Computed values

Li2SrCu2N2 in P4/mbm by r²SCAN → average volume per atom 14 A^3/atom